- a-InZnO (In:Zn = 1:2), O atom (bonded to 2 In and 1 Zn; 3.22 Å from the defect) at an O vacancy holding one H (charge -1; as H on metal; the missing O was bonded to 3 In and 1 Zn; nearest metals In at 2.2 Å, In at 2.2 Å, Zn at 2.3 Å, In at 2.3 Å and In at 3.1 Å): LAK on r2SCAN geometries (remark: such values missed their lab check; a learned potential made the glass; it may ionize in a larger cell; metals trap two of the electrons, and in HSE06 such forms are almost never as stable as charge +1) ¹⁷O quadrupole coupling constant (C_Q) 3.61 MHz
- amorphous In-Zn oxide (In:Zn = 1:5), O atom (bonded to 4 Zn; 2.57 Å from the defect) at an O vacancy (charge 0; the missing O was bonded to 2 In and 2 Zn; nearest metals In at 1.7 Å, Zn at 1.9 Å, Zn at 2.1 Å, In at 2.9 Å and Zn at 3.2 Å): DFT (r2SCAN) (remark: such values missed their lab check; a learned potential made the glass; it may ionize in a larger cell) ¹⁷O quadrupole coupling constant (C_Q) 1.96 MHz, EFG tensor asymmetry 0.83
- amorphous In-Ga-Zn oxide (In:Ga:Zn = 2:3:1), O atom (bonded to 2 In and 1 Zn; 3.06 Å from the defect) at an O vacancy holding one H (charge +1; as H on metal; the missing O was bonded to 3 In; nearest metals In at 2.0 Å, In at 2.1 Å, In at 2.4 Å, Ga at 3.1 Å and Zn at 3.3 Å): HSE06 on r2SCAN geometries (remark: such values missed their lab check; a learned potential made the glass) ¹⁷O quadrupole coupling constant (C_Q) 5.90 MHz
- amorphous InGaZnO_x (In/Ga/Zn molar ratio 1/3/6), O atom (bonded to 2 Ga and 2 Zn; 3.46 Å from the defect) at interstitial H (charge +1; as a hydroxyl; nearest metals Ga at 2.4 Å, Zn at 2.6 Å, Zn at 2.6 Å, Ga at 2.8 Å and Zn at 3.1 Å): HSE06 on r2SCAN geometries (remark: such values missed their lab check; a learned potential made the glass) ¹⁷O quadrupole coupling constant (C_Q) 3.44 MHz